First-principles data

At the r2SCAN meta-GGA level, a lanthanum-on-strontium substitution in LiSrP (P-6m2) (site fraction 1/8) shows a lattice constant a of 4.274 Å, a lattice constant c of 4.238 Å, a mean distance from the doped site to its 12 nearest neighbours of 3.227 Å and a change in volume per atom of -0.702 %. According to HSE06 hybrid DFT, a (10-10) film of Sc3Ru2Ir (about 8 Å thick ({211} on the underlying cubic axes), with Co for the outermost Ir) (remark: doubtful) has a work function of 3.5 eV.